Calculated properties

Within r2SCAN+rVV10//rev-vdW-DF2, gaseous WC4F6O4 in the saturated vapor over solid W2(O2CCF3)4 (molecules joined by long bonds, space group P-1, 1 formula unit per primitive cell, hypothetical packing copied from the Mo analogue) (remark: the same calculation in rev-vdW-DF2 missed its lab check on differences between like compounds; melting and decomposition are ignored; a very soft mode may overstate the entropy and pressure) is found to have a mole fraction in the saturated vapor at a total pressure of 1 Torr of 1.4e-27.

Within PBE0-D4//rev-vdW-DF2, gaseous GaC12H25N2 in the saturated vapor over solid Ga2(C8H15N2)2(Et)4 (C8H15N2 has SMILES CCC(C)N=C1CCC[N-]1) (molecular crystal, space group P21/c, 2 formula units per primitive cell, hypothetical packing copied from the Al analogue) (remark: the same calculation in rev-vdW-DF2 missed its lab check on differences between like compounds; melting and decomposition are ignored; this method overstates metal-organics' vapor pressures, on average over tenfold) is found to have a mole fraction in the saturated vapor at a total pressure of 1 Torr of 1.

Within r2SCAN-D4//rev-vdW-DF2, gaseous InBr3 in the saturated vapor over solid InBr3 (layered structure, space group C2/m, 2 formula units per primitive cell) (remark: the same calculation in rev-vdW-DF2 missed its lab check on differences between like compounds; melting and decomposition are ignored; the volume may be wrong, to judge by measurements) is found to have a mole fraction in the saturated vapor at a total pressure of 1 Torr of 0.27.

Within PBE0-D4//rev-vdW-DF2, gaseous In2(C6H12NO)2(Me)4 in the saturated vapor over solid In2(C6H12NO)2(Me)4 (C6H12NO has SMILES CC([O-])=NC(C)(C)C) (molecular crystal, space group P-1, hypothetical packing copied from the Al analogue) (remark: the same calculation in rev-vdW-DF2 missed its lab check on differences between like compounds; melting and decomposition are ignored; this method overstates metal-organics' vapor pressures, on average over tenfold) is found to have a mole fraction in the saturated vapor at a total pressure of 1 Torr of 0.71.

Within r2SCAN+rVV10//rev-vdW-DF2, gaseous WCl5 in the saturated vapor over solid W2Cl10 (molecular crystal, space group P-1, 1 formula unit per primitive cell, hypothetical packing copied from the Mo analogue) (remark: the same calculation in rev-vdW-DF2 missed its lab check on differences between like compounds; melting and decomposition are ignored; the crystal's vibrations may need more k-points; the crystal's electronic state is unsure) is found to have a mole fraction in the saturated vapor at a total pressure of 1 Torr of 1.

gaseous In3(C2H6Sb)3(Me)6 in the saturated vapor over solid In3(C2H6Sb)3(Me)6 (C2H6Sb has SMILES [CH3][Sb-][CH3]) (molecular crystal, space group P21/c, 4 formula units per primitive cell) was studied in r2SCAN-D4//rev-vdW-DF2 (remark: the same calculation in rev-vdW-DF2 missed its lab check on differences between like compounds; melting and decomposition are ignored; this method overstates metal-organics' vapor pressures, on average over tenfold; a very soft mode may overstate the entropy and pressure), where its mole fraction in the saturated vapor at a total pressure of 1 Torr equals 1.

gaseous Cd2Cl4 in the saturated vapor over solid CdCl2 (layered structure, space group R-3m, 1 formula unit per primitive cell) was studied in rev-vdW-DF2 (remark: this method missed its lab check on differences between like compounds; melting and decomposition are ignored; this functional's sublimation energies depend on the pseudopotentials), where its mole fraction in the saturated vapor at a total pressure of 1 Torr equals 0.0018.

Within r2SCAN-D4//rev-vdW-DF2, gaseous Ga2(C7H13N2)2(Me)4 in the saturated vapor over solid Ga2(C7H13N2)2(Me)4 (C7H13N2 has SMILES CC(C)[N-]C1=NCCC1) (molecular crystal, space group P21/c, 2 formula units per primitive cell, hypothetical packing copied from the Al analogue) (remark: the same calculation in rev-vdW-DF2 missed its lab check on differences between like compounds; melting and decomposition are ignored; this method overstates metal-organics' vapor pressures, on average over tenfold) is found to have a mole fraction in the saturated vapor at a total pressure of 1 Torr of 0.0021.